Simulation summary

Compound & Symmetry & Case & Theory & Surface energy [J/m2] \\
\hline
As3 Ge2 Mg2 P1 & C2 & (30$\bar{1}$) facet & r2SCAN & 0.72 \\
yttrium nickel germanide (YNi$_{2}$Ge$_{3}$) & I4/mmm & (101) facet, no spin & r2SCAN & 1.49 \\
Ba3CaO4 & Amm2 & (031) surface & r2SCAN & 0.54 \\
intermetallic Sc$_{3}$MgPt$_{2}$ & Pmc2$_{1}$ & (011) facet & r2SCAN & 1.26 \\